Computed values

outward diffusion of N at the Mo(111) surface, the most weakly bound atom of an adsorbed layer of 5.8 N atoms/nm² (3 per cell), with the others left on the surface, from its most stable site 2.15 to 4.3 Å deep to that up to 2.15 Å deep | RPBE on rescaled rev-vdW-DF2 geometries (remark: not checked against measurements) | overall barrier (without zero-point energy): 1.22 eV
Si(100)-(2×1), with one H on each dimer atom, reaction Si-H* + Sn(iPr)(NMe2)3 → Si-Sn(iPr)(NMe2)2* + HNMe2 (ligand exchange on a hydrogen-ended surface), 1.18 nm² cell | HSE06-D3(BJ)//r2SCAN+rVV10 (remark: not checked against measurements; includes a rearrangement after desorption) | overall barrier (largest rise from any state to a later one, desorption included): 0.38 eV
fluorinated wurtzite ZnO(0001) with 5.6 F per nm² in bridging sites, etch step *ZnF2 + *O + HF(g) + HF(g) → *ZnF2-F + *O-H + HF(g), where F is shared with Zn and Zn (HF splitting its H-F bond over ZnF2 and O, with a second HF as the proton's relay), A_cell = 1.08 nm² | HSE06-D3(BJ)//r2SCAN+rVV10 (remark: not checked against measurements; a barrierless path may exist; a higher saddle may lie on the way; other bonds change too; the polar slab has an unscreened field; the saddle covers only a later part of the step) | overall barrier (largest rise from any state to a later one, desorption included): 1.05 eV
unpassivated InAs(110) surface, etch step *In + *AsH2 + HBr(g) → *In-Br + AsH3(g) (HBr turning AsH2 into AsH3; once the site has reacted with 2 HBr), A_cell = 1.57 nm² | RPBE//r2SCAN+rVV10 (remark: not checked against measurements; a higher saddle may lie on the way; a lower path may exist; includes a rearrangement after desorption; the saddle covers only a later part of the step) | overall barrier (largest rise from any state to a later one, desorption included): 0.60 eV
hydroxylated m-HfO2(-111) surface with 2.3 nm⁻² terminal and 2.3 nm⁻² bridging OH, reaction O-H* + NbCl5 → O-NbCl4* + HCl (first ligand exchange), A_cell = 1.31 nm² | HSE06-D3(BJ)//r2SCAN+rVV10 (remark: r2SCAN+rVV10 missed its lab check on barriers; a surface atom is also pulled from its site; other bonds change too; the path ends above the lowest product, and the step's own rise may be far lower; the saddle covers only part of the step) | overall barrier (largest rise from any state to a later one, desorption included): 1.44 eV
near-surface diffusion of atomic H into the Pt(111) slab, 10.6 H/nm² adlayer (5/cell), weakest-bound atom, subsurface ≤ 2.15 Å deep → 2.15–4.3 Å deep, most stable site of each range, rest on the surface | rev-vdW-DF2 (remark: not checked against measurements) | overall barrier (without zero-point energy): 0.24 eV | zero-point correction to the barrier: 0.03 eV | rate prefactor (300 °C): 6.7e+12 s⁻¹
GaF3(01-12) (5-fold-coordinated site), ligand transfer F* + SiCl4 → Cl* + SiFCl3, which hands Cl to a top Ga atom (originally bonded to 5 F), 2.01 nm² slab cell | r2SCAN+rVV10 (remark: this method missed its lab check on barriers; a more strongly bound state lies off this path) | overall barrier (largest rise from any state to a later one, desorption included): 0.54 eV
fluorinated In2O3(111) surface of the bixbyite phase at a F coverage of 3.4 nm⁻², ligand transfer F* + Ga(NMe2)3 → NMe2* + GaF(NMe2)2, which hands NMe2 to a top In atom (originally bonded to 3 O and 3 F), 1.78 nm² slab cell | HSE06-D3(BJ)//r2SCAN+rVV10 (remark: r2SCAN+rVV10 missed its lab check on barriers; a higher saddle may lie on the way; its electronic state is in doubt; the product has a lower form; the reagent may bind far more strongly at the surface's O) | overall barrier (largest rise from any state to a later one, desorption included): 4.45 eV